When monoclinic Ti2Pd4Au3 [C2/m] is calculated with r²SCAN, the Im ε_inter at ħω = 0.5 eV is 51, the Im ε_inter at ħω = 0.75 eV is 29, the Im ε_inter at ħω = 1 eV is 26, the Im ε_inter at ħω = 1.25 eV is 33, the Im ε_inter at ħω = 1.5 eV is 35 and the Im ε_inter at ħω = 2 eV is 26. We ran r²SCAN on monoclinic RhPt2B [Cm] and found that its Im ε_inter at ħω = 3 eV is 12 and its Im ε_inter at ħω = 5 eV is 7.2. When Ti5Rh3 [P4/mmm] is calculated with r²SCAN, the Im ε_inter at ħω = 3 eV is 18 and the Im ε_inter at ħω = 5 eV is 10. We ran r²SCAN on orthorhombic Hf3Ir2Si3 [Cmcm] and found that its Im ε_inter at ħω = 3 eV is 16 and its Im ε_inter at ħω = 5 eV is 11. When HfTa5Mo4 [P4/mmm] is calculated with r²SCAN, the Im ε_inter at ħω = 3 eV is 18 and the Im ε_inter at ħω = 5 eV is 17. We ran r²SCAN on SrNi2Zn [R3m] and found that its Im ε_inter at ħω = 0.5 eV is 18, its Im ε_inter at ħω = 0.75 eV is 17, its Im ε_inter at ħω = 1 eV is 20, its Im ε_inter at ħω = 1.25 eV is 15, its Im ε_inter at ħω = 1.5 eV is 17 and its Im ε_inter at ħω = 2 eV is 14. When Y3ScSn2C [Immm] is calculated with r²SCAN, the Im ε_inter at ħω = 3 eV is 9.1 and the Im ε_inter at ħω = 5 eV is 6.8. When cubic YScCuIn [F-43m] is calculated with r²SCAN, the Im ε_inter at ħω = 3 eV is 13 and the Im ε_inter at ħω = 5 eV is 8.7. When monoclinic La4RhPtBr2 [P2/m] is calculated with r2SCAN+rVV10, the Im ε_inter at ħω = 3 eV is 7.8 and the Im ε_inter at ħω = 5 eV is 6.8. When tetragonal ScNb2Ru3 [P4/mmm] is calculated with r²SCAN, the Im ε_inter at ħω = 0.5 eV is 56, the Im ε_inter at ħω = 0.75 eV is 49, the Im ε_inter at ħω = 1 eV is 37, the Im ε_inter at ħω = 1.25 eV is 30, the Im ε_inter at ħω = 1.5 eV is 27 and the Im ε_inter at ħω = 2 eV is 29. We ran r2SCAN+rVV10 on tetragonal BaAgBi2 [P4/nmm] and found that its Im ε_inter at ħω = 3 eV is 13 and its Im ε_inter at ħω = 5 eV is 5.9. When trigonal Y2NiPt3In2 [P3m1] is calculated with r²SCAN, the Im ε_inter at ħω = 0.5 eV is 93, the Im ε_inter at ħω = 0.75 eV is 45, the Im ε_inter at ħω = 1 eV is 28, the Im ε_inter at ħω = 1.25 eV is 23, the Im ε_inter at ħω = 1.5 eV is 19 and the Im ε_inter at ħω = 2 eV is 12.